Simulation summary

formula	symmetry	case	method	lowest q = 0 optical phonon frequency ν_opt (minus sign if imaginary) [cm-1]
Mg3Pb4S7	R-3m	under uniaxial strain of +0.75% in the [0001] direction	PET-MAD-S 1.6 (machine-learned potential)	30.26
Nb5Cr	Cmmm	-	PBEsol	125.9
titanium nitride	P-62m	-	HSE06	177.5
Ga7AlN5As3	P3m1	-	PBEsol	44.01